Calculated properties

HSE06 + spin-orbit coupling run on MgHg₂Cd₂Te₅ (I4̄m2) finished: intrinsic charge-carrier density (ni, 600 K) = 5.1e+15 cm⁻³, intrinsic charge-carrier density (ni, 900 K) = 1.3e+17 cm⁻³
HSE06 + spin-orbit coupling run on CsPt₂Se₃ (R3̄m) finished: intrinsic charge-carrier density (ni, 900 K) = 1.4e+16 cm⁻³
HSE06 + spin-orbit coupling run on cubic Mg₂Ge finished: intrinsic charge-carrier density (ni, 300 K) = 2.5e+15 cm⁻³, intrinsic charge-carrier density (ni, 600 K) = 6.3e+17 cm⁻³, intrinsic charge-carrier density (ni, 900 K) = 5.4e+18 cm⁻³
r2SCAN + spin-orbit coupling run on LuBi₂O₄I (P4/mmm) finished: intrinsic charge-carrier density (ni, 900 K) = 1.7e+16 cm⁻³
HSE06 + spin-orbit coupling run on InTeSe₃ (P2₁/m) finished: intrinsic charge-carrier density (ni, 300 K) = 2.3e+20 cm⁻³, intrinsic charge-carrier density (ni, 600 K) = 2.5e+20 cm⁻³, intrinsic charge-carrier density (ni, 900 K) = 2.9e+20 cm⁻³
HSE06 + spin-orbit coupling run on stannite Cu₂CdGeTe₄ finished: intrinsic charge-carrier density (ni, 300 K) = 6.2e+14 cm⁻³, intrinsic charge-carrier density (ni, 600 K) = 2.2e+17 cm⁻³, intrinsic charge-carrier density (ni, 900 K) = 2.2e+18 cm⁻³
HSE06 + spin-orbit coupling run on 1T-PtS2 (P-3m1) finished: intrinsic charge-carrier density (ni, 600 K) = 6.3e+14 cm⁻³, intrinsic charge-carrier density (ni, 900 K) = 9e+16 cm⁻³
r2SCAN + spin-orbit coupling run on TaTc (Pm-3m) (remark: The undoped crystal's own electrons and holes change the coefficient by 10 μV/K or more up to 10²¹ per cm³ at 300 K, up to 10²¹ at 600 K and up to 10²¹ at 900 K, and the second set's often at heavier doping and lower temperature too. Those values hang on the overlap, and on giving electrons and holes the same relaxation time. HSE06 gives these bands no gap) finished: intrinsic charge-carrier density (ni, 300 K) = 3.8e+21 cm⁻³, intrinsic charge-carrier density (ni, 600 K) = 3.8e+21 cm⁻³, intrinsic charge-carrier density (ni, 900 K) = 3.8e+21 cm⁻³
HSE06 + spin-orbit coupling run on Ru₂Ge₃ (P4̄c2) finished: intrinsic charge-carrier density (ni, 600 K) = 4.8e+16 cm⁻³, intrinsic charge-carrier density (ni, 900 K) = 1.1e+18 cm⁻³
HSE06 + spin-orbit coupling run on Bi₂S₃ (R3̄m) finished: intrinsic charge-carrier density (ni, 300 K) = 4.5e+13 cm⁻³, intrinsic charge-carrier density (ni, 600 K) = 7.3e+16 cm⁻³, intrinsic charge-carrier density (ni, 900 K) = 1.4e+18 cm⁻³
r2SCAN + spin-orbit coupling run on ZrOTe (P4/nmm) (remark: The undoped crystal's own electrons and holes change the coefficient by 10 μV/K or more up to 10¹⁸ per cm³ at 600 K and up to 10¹⁹ at 900 K, and the second set's often at heavier doping and lower temperature too. Those values hang on the gap, and on giving electrons and holes the same relaxation time. r2SCAN usually makes a gap too narrow. HSE06 gives these bands a gap of 1.03 eV) finished: intrinsic charge-carrier density (ni, 600 K) = 3.2e+17 cm⁻³, intrinsic charge-carrier density (ni, 900 K) = 5.5e+18 cm⁻³
r2SCAN + spin-orbit coupling run on IrBiP (P2₁/c) (remark: The undoped crystal's own electrons and holes change the coefficient by 10 μV/K or more up to 10¹⁸ per cm³ at 300 K, up to 10¹⁹ at 600 K and up to 10²⁰ at 900 K, and the second set's often at heavier doping and lower temperature too. Those values, of which some even have their sign reversed, hang on the gap, and on giving electrons and holes the same relaxation time. r2SCAN usually makes a gap too narrow. HSE06 gives these bands a gap of 0.44 eV) finished: intrinsic charge-carrier density (ni, 300 K) = 2.9e+17 cm⁻³, intrinsic charge-carrier density (ni, 600 K) = 8.7e+18 cm⁻³, intrinsic charge-carrier density (ni, 900 K) = 3.8e+19 cm⁻³
r2SCAN + spin-orbit coupling run on Mg₂Si₂As₃P (C2) finished: intrinsic charge-carrier density (ni, 900 K) = 4.4e+15 cm⁻³
r2SCAN + spin-orbit coupling run on BiCuO2 (C2/m) (remark: The undoped crystal's own electrons and holes change the coefficient by 10 μV/K or more up to 10¹⁹ per cm³ at 900 K, and the second set's often at heavier doping and lower temperature too. Those values, of which some even have their sign reversed, hang on the gap, and on giving electrons and holes the same relaxation time. r2SCAN usually makes a gap too narrow. HSE06 gives these bands a gap of 1.86 eV) finished: intrinsic charge-carrier density (ni, 600 K) = 1.5e+16 cm⁻³, intrinsic charge-carrier density (ni, 900 K) = 6.4e+17 cm⁻³
HSE06 + spin-orbit coupling run on K3AuO (Pm-3m) finished: intrinsic charge-carrier density (ni, 900 K) = 7.8e+16 cm⁻³
r2SCAN + spin-orbit coupling run on Ba₂HfSe₂S₂ (I4/mmm) (remark: The undoped crystal's own electrons and holes change the coefficient by 10 μV/K or more up to 10¹⁹ per cm³ at 900 K, and the second set's often at heavier doping and lower temperature too. Those values hang on the gap, and on giving electrons and holes the same relaxation time. r2SCAN usually makes a gap too narrow. HSE06 gives these bands a gap of 1.27 eV) finished: intrinsic charge-carrier density (ni, 600 K) = 1.6e+16 cm⁻³, intrinsic charge-carrier density (ni, 900 K) = 5.7e+17 cm⁻³